DFT results

compound & space group & case & theory & remark & E$_{form}$ (E$_{F}$ at midgap) [eV] \\
\hline
TaHoO$_{4}$ & C2/c, no. 15 & Ta on the Ho site, at the defect's most favorable μ limit & r2SCAN with HSE06 band edges & further charges may be stable & -1.15 \\